Computed values

AgInS2 [R-3m], temperature: 300 by PET-MAD, anharmonic (SCPH), on a structure that the potential relaxed and DFT didn't -> anharmonicity σ, without zero-point motion, at 300 K by SCPH in a learned potential 0.35